IrPdGe(100) surface (space group P4/nmm), 9.7 Å thick film
functional: PET-MAD-S 1.6 (machine-learned potential)
surface energy: 1.58 J/m2

KSb(010) surface (space group P2_1/c), 10.6 Å thick film
functional: DFT-PBE
surface energy: 0.32 J/m2

Ga2Al3Sb4As(11-20) surface (space group R3m), 4.3 Å thick film
functional: PBEsol+D3(BJ)
remark: doubtful: it includes the strain energy of another functional's geometry
surface energy: 0.74 J/m2

TaPbSe2(11-20) surface (space group P-6m2), 5.2 Å thick film
functional: DFT-r2SCAN
remark: doubtful: it includes the strain energy of another functional's geometry
surface energy: 0.84 J/m2

ZnSiN2 (space group R3m), (11-20) surface, 4.6 Å film
functional: PET-OMat-S (machine-learned potential)
surface energy: 1.33 J/m2

zinc-blende InP (space group F-43m), (110) surface, 16.6 Å film
functional: DFT-PBEsol
surface energy: 0.70 J/m2
lab value: surface energy 0.86 J/m² ((110) face, fracture surface energy)

InScS3(10-10) surface (space group P6_3/mmc), 3.6 Å thick film
functional: rev-vdW-DF2
remark: doubtful: it includes the strain energy of another functional's geometry
surface energy: 0.53 J/m2

Ga2AlAs3 (space group P3m1), (11-20) surface, 10.0 Å film
functional: r2SCAN+rVV10
remark: doubtful: it includes the strain energy of another functional's geometry
surface energy: 0.90 J/m2

YCN (space group C2/m), (010) surface, 3.7 Å film
functional: DFT-PBEsol
surface energy: 0.85 J/m2

RuIrO4(010) surface (space group Cmmm), 6.3 Å thick film
functional: SevenNet-0 (machine-learned potential)
surface energy: 0.95 J/m2

Sn2GeSeTe2(11-20) surface (space group P3m1), 4.3 Å thick film
functional: DFT-PBEsol
surface energy: 0.27 J/m2

CoAl2(11-20) surface (space group P-3m1), 5.5 Å thick film
functional: MACE-MPA-0 (machine-learned potential)
surface energy: 1.54 J/m2

beta′-AgCd(110) surface, 14.1 Å thick film
functional: DFT-PBEsol
surface energy: 0.85 J/m2

trigonal Ti2C(11-20) surface (space group R-3m), 6.1 Å thick film
functional: PET-MAD-S 1.6 (machine-learned potential)
surface energy: 3.19 J/m2

SnGe2N4(010) surface (space group P2_1/m), 6.4 Å thick film
functional: SCAN
remark: doubtful: it includes the strain energy of another functional's geometry
surface energy: 1.89 J/m2

rutile-type WO2(100) surface, 12.5 Å thick film
functional: DFT-PBE
surface energy: 1.46 J/m2

Fe2CoNi(110) surface (space group P4/mmm), 4.1 Å thick film
functional: DFT-PBE
surface energy: 1.91 J/m2

Ba3LaAs2(100) surface (space group Immm), 4.7 Å thick film
functional: PET-OMAD-S (machine-learned potential)
surface energy: 0.23 J/m2

Hf3ZrO8(010) surface (space group Immm), 3.4 Å thick film
functional: SevenNet-0 (machine-learned potential)
surface energy: 1.78 J/m2

WSiC2(11-20) surface (space group P3m1), 6.2 Å thick film
functional: DFT-PBEsol
surface energy: 2.32 J/m2

HfSiTe(100) surface (space group P4/nmm), 7.3 Å thick film
functional: DFT-r2SCAN
remark: doubtful: it includes the strain energy of another functional's geometry
surface energy: 1.50 J/m2

HfNbCN (space group R3m), (11-20) surface, 9.6 Å film
functional: DFT-PBEsol
remark: doubtful: it includes the strain energy of another functional's geometry
surface energy: 3.18 J/m2

TiAs2(010) surface (space group Pnnm), 9.8 Å thick film
functional: DFT-PBEsol
surface energy: 1.18 J/m2

WMoN (space group I41md), (110) surface, 7.5 Å film
functional: DFT-PBE
surface energy: 2.71 J/m2